transition-state theory on RPBE//r2SCAN+rVV10 run on OH/H-terminated Si(100)-(2×1), one OH and one H per dimer, with the OH groups all on one side of the row, etch step (*Si)2(*SiH)Si(OH) + HF(g) → (*Si)2SiF(OH) + *SiH2 (HF breaking the Si-Si dimer bond), 1.18 nm² cell (remark: r2SCAN+rVV10 missed its lab check on barriers; a higher saddle may lie on the way; a lower path may exist) finished: log10 of the rate of crossing the barrier in s⁻¹ (from the gas at 1 Torr, per free site, 25 °C) = -20.7, log10 of the rate of crossing the barrier in s⁻¹ (from the gas at 1 Torr, per free site, 250 °C) = -10.5, log10 of the rate of crossing the barrier in s⁻¹ (from the gas at 1 Torr, per free site, 600 °C) = -5.0, log10 of the rate constant of crossing the barrier in s⁻¹ (from the adsorbed state, 25 °C) = -16.9, log10 of the rate constant of crossing the barrier in s⁻¹ (from the adsorbed state, 250 °C) = -4.0, log10 of the rate constant of crossing the barrier in s⁻¹ (from the adsorbed state, 600 °C) = 3.0
transition-state theory on r2SCAN+rVV10 run on Si(001)-(2×1):H surface, apart from the reacting sites, reaction AsH3(g) → AsH2* + H* (dissociative adsorption; AsH2 goes to the Si atom and H to the Ge atom) at the two atoms of one dimer (bare Si and bare Ge), 2.36 nm² cell (remark: this method missed its lab check on barriers) finished: log10 of the rate of crossing the barrier in s⁻¹ (from the gas at 1 Torr, per free site, 400 °C) = 4.4, log10 of the rate of crossing the barrier in s⁻¹ (from the gas at 1 Torr, per free site, 600 °C) = 4.0, log10 of the rate of crossing the barrier in s⁻¹ (from the gas at 1 Torr, per free site, 800 °C) = 3.8, log10 of the rate of crossing the barrier in s⁻¹ (from the gas at 1 Torr, per free site, 1000 °C) = 3.6, log10 of the rate constant of crossing the barrier in s⁻¹ (from the adsorbed state, 400 °C) = 8.8, log10 of the rate constant of crossing the barrier in s⁻¹ (from the adsorbed state, 600 °C) = 9.7
transition-state theory on HSE06-D3(BJ)//r2SCAN+rVV10 run on a-SiO2 with 4.1 surface OH sites per nm², etch step (*O)2SiF2 + H2S(g) → (*O)SiF2(SH) + *OH (H2S breaking the Si-O back bond; once the site has reacted with 1 HF), at the Si that starts bonded to F at 1.57, F at 1.58, O at 1.60 and O at 1.61 Å, whose 1.61 Å bond breaks, 1.45 nm² cell (remark: r2SCAN+rVV10 missed its lab check on barriers; one patch of a glass that a learned potential made; one site of one small amorphous model; the surface is metastable, as it has a lower form) finished: log10 of the rate of crossing the barrier in s⁻¹ (from the gas at 1 Torr, per free site, 25 °C) = -20.4, log10 of the rate of crossing the barrier in s⁻¹ (from the gas at 1 Torr, per free site, 250 °C) = -10.8, log10 of the rate of crossing the barrier in s⁻¹ (from the gas at 1 Torr, per free site, 600 °C) = -5.6, log10 of the rate constant of crossing the barrier in s⁻¹ (from the adsorbed state, 25 °C) = -17.0, log10 of the rate constant of crossing the barrier in s⁻¹ (from the adsorbed state, 250 °C) = -4.9, log10 of the rate constant of crossing the barrier in s⁻¹ (from the adsorbed state, 600 °C) = 1.6
transition-state theory on RPBE//r2SCAN+rVV10 run on β-Si3N4(0001) with surface densities of 6.0 NH2/nm² and 6.0 NH/nm², etch step (*N)2(*NH)SiF + MeOH(g) → (*N)2SiF(OCH3)···*NH2 (MeOH adding across the Si-N back bond (to *NH)), 1.50 nm² cell (remark: r2SCAN+rVV10 missed its lab check on barriers) finished: log10 of the rate of crossing the barrier in s⁻¹ (from the gas at 1 Torr, per free site, 25 °C) = -35.0, log10 of the rate of crossing the barrier in s⁻¹ (from the gas at 1 Torr, per free site, 250 °C) = -19.5, log10 of the rate of crossing the barrier in s⁻¹ (from the gas at 1 Torr, per free site, 600 °C) = -11.1
transition-state theory on rev-vdW-DF2//r2SCAN+rVV10 run on Cl-covered Ge(110), reaction GeH4(g) + Cl* → GeH3* + HCl(g) (exchange with a surface group; the two bonds swap partners) at a surface Ge atom, 1.36 nm² cell (remark: not checked against measurements; includes the strain of a crowded layer) finished: log10 of the rate of crossing the barrier in s⁻¹ (from the gas at 1 Torr, per free site, 300 °C) = -14.9, log10 of the rate of crossing the barrier in s⁻¹ (from the gas at 1 Torr, per free site, 400 °C) = -12.2, log10 of the rate of crossing the barrier in s⁻¹ (from the gas at 1 Torr, per free site, 500 °C) = -10.3, log10 of the rate constant of crossing the barrier in s⁻¹ (from the adsorbed state, 300 °C) = -8.5, log10 of the rate constant of crossing the barrier in s⁻¹ (from the adsorbed state, 400 °C) = -5.7, log10 of the rate constant of crossing the barrier in s⁻¹ (from the adsorbed state, 500 °C) = -3.6
transition-state theory on rev-vdW-DF2//r2SCAN+rVV10 run on clean GaAs(001)-β2(2×4), reaction HCl(g) → Cl* + H* (dissociative adsorption) at the two atoms of one dimer (bare As and bare As), the dimer is a top one, 2.55 nm² cell (remark: r2SCAN+rVV10 missed its lab check on barriers; the saddle may be that of another motion) finished: log10 of the rate of crossing the barrier in s⁻¹ (from the gas at 1 Torr, per free site, 400 °C) = -1.6, log10 of the rate of crossing the barrier in s⁻¹ (from the gas at 1 Torr, per free site, 550 °C) = -0.7, log10 of the rate of crossing the barrier in s⁻¹ (from the gas at 1 Torr, per free site, 700 °C) = -0.2, log10 of the rate constant of crossing the barrier in s⁻¹ (from an intermediate, 400 °C) = 0.1, log10 of the rate constant of crossing the barrier in s⁻¹ (from an intermediate, 550 °C) = 2.4, log10 of the rate constant of crossing the barrier in s⁻¹ (from an intermediate, 700 °C) = 4.0
transition-state theory on r2SCAN+rVV10 run on 4H-SiC(0001):H (1 H per top Si), etch step (*C)3SiF + HF(g) → (*C)2SiF2 + *CH (HF breaking the Si-C back bond), 0.98 nm² cell (remark: this method missed its lab check on barriers; on the hexagonally stacked one of this polytype's two terraces) finished: log10 of the rate of crossing the barrier in s⁻¹ (from the gas at 1 Torr, per free site, 25 °C) = -35.2, log10 of the rate of crossing the barrier in s⁻¹ (from the gas at 1 Torr, per free site, 250 °C) = -19.1, log10 of the rate of crossing the barrier in s⁻¹ (from the gas at 1 Torr, per free site, 600 °C) = -10.4, log10 of the rate constant of crossing the barrier in s⁻¹ (from the adsorbed state, 25 °C) = -29.7, log10 of the rate constant of crossing the barrier in s⁻¹ (from the adsorbed state, 250 °C) = -12.2